formula; symmetry; case; theory; remark; defect formation enthalpy ΔHf [eV]
monoclinic Ge₄Si₃; Cm, #8; Ge_Si× (site 6 of 6), 42-atom simulation cell, Ge-rich chemical potentials; RPBE; doubtful: it includes the strain energy of another functional's geometry; 0.2
6H-ZnS; P6₃mc, #186; Znᵢ×, 36-atom simulation cell, Zn-rich chemical potentials; PET-MAD-S 1.6 (machine-learned potential); -; 2.9
SnSiGe2S4Se4; Pm; neutral S vacancy (next to 1 Ge and 2 Si), 24-atom cell, from the pure elements; LDA; doubtful: it includes the strain energy of another functional's geometry; 1.4
trigonal HfZrTiN₃; P3m1, #156; Ti_Hf×, 24-atom cell, μi = μi(pure element); SevenNet-l3i5 (machine-learned potential); -; 0.2